Computed values

r2SCAN+rVV10 run on a shorted capacitor of polar (Pca21) HfO2 (001) between Ti-ended TiN(111) electrodes, 8 cation planes thick, rock-salt TiN strained to fit the film, abrupt single-domain model, polarization counted from cubic fluorite, with 1/2 F added for each outermost cation at its top interface, polarized toward the top interface, at the interface that the polarization points toward (remark: not checked against measurements) finished: d_int (last cation plane of the film to first plane of the electrode) = 2.68 angstrom, intralayer buckling of the electrode's 1st layer = 0.19 angstrom, area-normalized Bader charge of the adjacent half-electrode = 5.78 e/nm², mean Bader charge on the outermost fluorine atoms of the film = -0.81 e, mean Bader charge on the outermost oxygen atoms of the film = -1.35 e, largest outward offset of the film's F from its terminal cation layer = 1.15 angstrom
r2SCAN+rVV10 run on shorted metal-ferroelectric-metal structure of Pca2_1 Hf0.5Zr0.5O2(001) with W(110) as top and bottom electrodes, 8 cation planes thick, ordered alloy, bcc W strained to fit the film, abrupt single-domain model, polarization counted from cubic fluorite, with Sc in place of all the outermost cations and 1/2 O removed for each outermost cation at its top interface, polarized toward the top interface, at the interface that the polarization points toward (remark: not checked against measurements; the film became distorted at an interface; the film reconstructed here) finished: d_int (last cation plane of the film to first plane of the electrode) = 2.67 angstrom, intralayer buckling of the electrode's 1st layer = 0.24 angstrom, area-normalized Bader charge of the adjacent half-electrode = -0.71 e/nm², mean Bader charge on the outermost oxygen atoms of the film = -1.28 e, largest outward offset of the film's O from its terminal cation layer = 1.23 angstrom
r2SCAN+rVV10 run on short-circuited Al(001)/BaTiO3(001)/Al(001) capacitor with a tetragonal P4mm film, 16 cation planes thick, ending in TiO2 below and BaO above, fcc Al strained to fit the film, started as one domain, polarized away from the top interface, at the interface that the polarization points away from (remark: not checked against measurements; an electrode reconstructed) finished: d_int (last cation plane of the film to first plane of the electrode) = 2.81 angstrom, intralayer buckling of the electrode's 1st layer = 1.03 angstrom, area-normalized Bader charge of the adjacent half-electrode = 3.26 e/nm², mean Bader charge on the outermost oxygen atoms of the film = -1.58 e, largest outward offset of the film's O from its terminal cation layer = 0.51 angstrom
r2SCAN+rVV10 run on hexagonal wurtzite Ga0.67Sc0.33N(0001) slab between the Al-terminated (001) surfaces of two IrAl electrodes shorted together, 8 cation planes thick, ordered alloy with zigzag chains of the rarer cation, CsCl-type IrAl strained to fit the film, abrupt single-domain model, at the interface that the polarization points toward (remark: not checked against measurements) finished: d_int (last cation plane of the film to first plane of the electrode) = 2.68 angstrom, intralayer buckling of the electrode's 1st layer = 0.15 angstrom, area-normalized Bader charge of the adjacent half-electrode = 0.78 e/nm², mean Bader charge on the outermost nitrogen atoms of the film = -1.66 e, largest outward offset of the film's N from its terminal cation layer = -0.54 angstrom
r2SCAN+rVV10 run on tetragonal P4mm KNbO3(001) slab between two TiN(001) contacts held at the same potential, 16 cation planes thick, ending in NbO2 below and KO above, rock-salt TiN strained to fit the film, started as one domain, polarized away from the top interface, at the interface that the polarization points away from (remark: not checked against measurements; the electrode is strained by up to 6.0%) finished: d_int (last cation plane of the film to first plane of the electrode) = 2.69 angstrom, intralayer buckling of the electrode's 1st layer = 0.86 angstrom, area-normalized Bader charge of the adjacent half-electrode = 2.87 e/nm², mean Bader charge on the outermost oxygen atoms of the film = -1.20 e, largest outward offset of the film's O from its terminal cation layer = 0.42 angstrom
r2SCAN+rVV10 run on TiB2/o-ZrO2/TiB2 stack in short circuit ((001)-oriented Pca2_1 film, Ti-terminated (0001) electrodes), 8 cation planes thick, AlB2-type TiB2 strained to fit the film, abrupt single-domain model, polarization counted from cubic fluorite, at the interface that the polarization points toward (remark: not checked against measurements; the film became distorted at an interface; the film reconstructed here) finished: d_int (last cation plane of the film to first plane of the electrode) = 2.66 angstrom, intralayer buckling of the electrode's 1st layer = 0.15 angstrom, area-normalized Bader charge of the adjacent half-electrode = 5.66 e/nm², mean Bader charge on the outermost oxygen atoms of the film = -1.40 e, largest outward offset of the film's O from its terminal cation layer = 1.52 angstrom
r2SCAN+rVV10 run on TaN/o-Hf0.5Zr0.5O2/TaN stack in short circuit ((001)-oriented Pca2_1 film, Ta-terminated (111) electrodes), 8 cation planes thick, ordered alloy, rock-salt TaN strained to fit the film, abrupt single-domain model, polarization counted from cubic fluorite, with 1/2 O added for each outermost cation at its top interface, polarized away from the top interface, at the interface that the polarization points toward (remark: not checked against measurements; an electrode reconstructed) finished: d_int (last cation plane of the film to first plane of the electrode) = 2.54 angstrom, intralayer buckling of the electrode's 1st layer = 0.41 angstrom, area-normalized Bader charge of the adjacent half-electrode = 1.36 e/nm², mean Bader charge on the outermost oxygen atoms of the film = -1.32 e, largest outward offset of the film's O from its terminal cation layer = 1.01 angstrom
r2SCAN+rVV10 run on shorted metal-ferroelectric-metal structure of Pca2_1 ZrO2(001) with Mo(110) as top and bottom electrodes, 8 cation planes thick, bcc Mo strained to fit the film, abrupt single-domain model, polarization counted from cubic fluorite, with 1/2 H added for each outermost cation at its top interface, polarized toward the top interface, at the interface that the polarization points toward (remark: not checked against measurements; the film reconstructed here) finished: d_int (last cation plane of the film to first plane of the electrode) = 2.60 angstrom, intralayer buckling of the electrode's 1st layer = 0.28 angstrom, area-normalized Bader charge of the adjacent half-electrode = 1.80 e/nm², mean Bader charge on the outermost hydrogen atoms of the film = -0.50 e, mean Bader charge on the outermost oxygen atoms of the film = -1.27 e, largest outward offset of the film's H from its terminal cation layer = 1.36 angstrom
r2SCAN+rVV10 run on shorted capacitor of tetragonal (P42/nmc) Hf0.5Zr0.5O2 (100) between RuAl(110) electrodes, 8 cation planes thick, ordered alloy, clamped to the polar phase's lattice, pseudocubic indices, fourfold axis in the plane along the polar phase's long axis, CsCl-type RuAl strained to fit the film, abrupt single-domain model, at the wider of its two interfaces (remark: not checked against measurements) finished: d_int (last cation plane of the film to first plane of the electrode) = 2.56 angstrom, intralayer buckling of the electrode's 1st layer = 0.53 angstrom, area-normalized Bader charge of the adjacent half-electrode = 2.61 e/nm², mean Bader charge on the outermost oxygen atoms of the film = -1.41 e, largest outward offset of the film's O from its terminal cation layer = 1.47 angstrom
r2SCAN+rVV10 run on wurtzite AlN(0001) capacitor with short-circuited Pt(111) electrodes, 8 cation planes thick, fcc Pt strained to fit the film, abrupt single-domain model, with 1/3 N removed for each outermost cation at its top interface, polarized away from the top interface, at the interface that the polarization points away from (remark: not checked against measurements; an electrode reconstructed) finished: d_int (last cation plane of the film to first plane of the electrode) = 2.39 angstrom, intralayer buckling of the electrode's 1st layer = 1.40 angstrom, area-normalized Bader charge of the adjacent half-electrode = -5.35 e/nm², mean Bader charge on the outermost nitrogen atoms of the film = -1.98 e, largest outward offset of the film's N from its terminal cation layer = 0.42 angstrom
r2SCAN+rVV10 run on a shorted capacitor of polar (Pca21) Hf0.5Zr0.5O2 (111) between Rh(111) electrodes, 6 cation planes thick, ordered alloy, fcc Rh strained to fit the film, abrupt single-domain model, polarization counted from cubic fluorite, with 1 O added for each outermost cation at its top interface, polarized toward the top interface, at the interface that the polarization points away from (remark: not checked against measurements) finished: d_int (last cation plane of the film to first plane of the electrode) = 2.88 angstrom, intralayer buckling of the electrode's 1st layer = 0.17 angstrom, area-normalized Bader charge of the adjacent half-electrode = 1.16 e/nm², mean Bader charge on the outermost oxygen atoms of the film = -1.22 e, largest outward offset of the film's O from its terminal cation layer = 1.01 angstrom
r2SCAN+rVV10 run on shorted Hf0.5Zr0.5O2-based FeCAP (Pca21 phase, (111) orientation) with Pt(111) electrodes, 6 cation planes thick, ordered alloy, fcc Pt strained to fit the film, abrupt single-domain model, polarization counted from cubic fluorite, with 1/2 O removed for each outermost cation at its top interface, polarized toward the top interface, at the interface that the polarization points toward (remark: not checked against measurements; an electrode reconstructed) finished: d_int (last cation plane of the film to first plane of the electrode) = 2.43 angstrom, intralayer buckling of the electrode's 1st layer = 0.51 angstrom, area-normalized Bader charge of the adjacent half-electrode = -5.73 e/nm², mean Bader charge on the outermost oxygen atoms of the film = -1.28 e, largest outward offset of the film's O from its terminal cation layer = 0.21 angstrom
r2SCAN+rVV10 run on RuO2/o-Hf0.5Zr0.5O2/RuO2 stack in short circuit ((001)-oriented Pca2_1 film, O-terminated (100) electrodes), 8 cation planes thick, ordered alloy, rutile RuO2 strained to fit the film, abrupt single-domain model, polarization counted from cubic fluorite, with 1/2 O removed and 1/2 F added for each outermost cation at its top interface, polarized away from the top interface, at the interface that the polarization points toward (remark: not checked against measurements; the film reconstructed here) finished: d_int (last cation plane of the film to first plane of the electrode) = 1.48 angstrom, intralayer buckling of the electrode's 1st layer = 0.54 angstrom, area-normalized Bader charge of the adjacent half-electrode = -2.37 e/nm², mean Bader charge on the outermost oxygen atoms of the film = -1.15 e, largest outward offset of the film's O from its terminal cation layer = 1.26 angstrom
r2SCAN+rVV10 run on shorted metal-ferroelectric-metal structure of Pca2_1 HfO2(001) with Mo(110) as top and bottom electrodes, 8 cation planes thick, bcc Mo strained to fit the film, abrupt single-domain model, polarization counted from cubic fluorite, with 1/2 O added and 1/2 H added for each outermost cation at its top interface, polarized away from the top interface, at the interface that the polarization points toward (remark: not checked against measurements) finished: d_int (last cation plane of the film to first plane of the electrode) = 2.58 angstrom, intralayer buckling of the electrode's 1st layer = 0.38 angstrom, area-normalized Bader charge of the adjacent half-electrode = -0.28 e/nm², mean Bader charge on the outermost oxygen atoms of the film = -1.26 e, largest outward offset of the film's O from its terminal cation layer = 0.85 angstrom
r2SCAN+rVV10 run on shorted Hf0.5Zr0.5O2-based FeCAP (Pca21 phase, (111) orientation) with Ir(111) electrodes, 6 cation planes thick, ordered alloy, fcc Ir strained to fit the film, abrupt single-domain model, polarization counted from cubic fluorite, with 1/2 O added and 1/2 H added for each outermost cation at its top interface, polarized away from the top interface, at the interface that the polarization points toward (remark: not checked against measurements) finished: d_int (last cation plane of the film to first plane of the electrode) = 2.79 angstrom, intralayer buckling of the electrode's 1st layer = 0.17 angstrom, area-normalized Bader charge of the adjacent half-electrode = -1.27 e/nm², mean Bader charge on the outermost oxygen atoms of the film = -1.24 e, largest outward offset of the film's O from its terminal cation layer = 0.80 angstrom